First-principles data

Lu3Ru2Ge3 [Cmcm], r2SCAN structure, axes a < b < c; r2SCAN + SOC; mean Fermi velocity 3.50 ×10⁵ m/s
C15 Al2Y, r2SCAN structure; HSE06; mean Fermi velocity 6.01 ×10⁵ m/s
SrNi2Ge2 [I4/mmm], r2SCAN structure; r2SCAN + SOC; mean Fermi velocity 5.69 ×10⁵ m/s
alpha-LaC2, r2SCAN structure; PBEsol; mean Fermi velocity 8.03 ×10⁵ m/s
LiIrIn2 [Fm-3m], r2SCAN structure; r²SCAN; mean Fermi velocity 9.91 ×10⁵ m/s
ZrPtAl [P-62c], r2SCAN structure; PBEsol; mean Fermi velocity 2.17 ×10⁵ m/s
LaNiSi [I41md], r2SCAN structure; r²SCAN; mean Fermi velocity 3.12 ×10⁵ m/s
LuGa3 [Pm-3m], r2SCAN structure; r2SCAN + SOC; mean Fermi velocity 10.3 ×10⁵ m/s